DFT results

Compound	Symmetry	System	Theory	Remark	Surface energy γ [J/m²]
Co2Sc (10-10) surface	P6_3/mmc	film thickness 12.4 Å	r2SCAN	-	1.89
Ag2TeO3	P21/c	(001) surface, 7.2 Å film	MACE-MPA-0+D3(BJ) (machine-learned potential)	-	0.59
SrAgCrTe3	P21/m	(001) surface, 9.4 Å film	r²SCAN+rVV10	-	0.50
PdIrHfSc (110) surface	F-43m	film thickness 9.2 Å	vdW-DF-C09	doubtful: it includes the strain energy of another functional's geometry	1.89
AlB2As3	I-4m2	(100) surface, 8.9 Å film	rSCAN	doubtful: it includes the strain energy of another functional's geometry	1.00
InK3Br4 (100) surface	I4/mmm	film thickness 16.3 Å	BEEF-vdW	doubtful: it includes the strain energy of another functional's geometry	0.14
PtIrZr2Si2 (100) surface	Pmn2_1	film thickness 7.8 Å	r2SCAN	-	2.47
RhMo2Ta3 (010) surface	Cmmm	film thickness 20.1 Å	r²SCAN+SOC	doubtful: it includes the strain energy of another functional's geometry	3.35
Hf2MgS4 (001) surface	C2/m	film thickness 11.0 Å	r2SCAN	-	1.75
Ce2N2Se	P-3m1	(11-20) surface, 5.8 Å film	r²SCAN+SOC	doubtful: it includes the strain energy of another functional's geometry	1.08
NbAgRb2S4 (100) surface	Fddd	film thickness 5.8 Å	r2SCAN	-	0.95
SnAu3Mg2Sr3 (010) surface	Amm2	film thickness 13.5 Å	PET-OMAD-S (machine-learned potential)	-	0.71
orthorhombic ZrCaO3 (001) surface	-	film thickness 11.1 Å	r2SCAN	-	1.31
CrB2 (11-20) surface	R-3m	film thickness 4.3 Å	r2SCAN	doubtful: it includes the strain energy of another functional's geometry	3.43
NiAsS (100) surface	Pca2_1	film thickness 8.4 Å	HSE06	doubtful: it includes the strain energy of another functional's geometry	0.32
Ca2Pt2Sn	Immm	(100) surface, 8.9 Å film	r²SCAN+SOC	doubtful: it includes the strain energy of another functional's geometry	1.03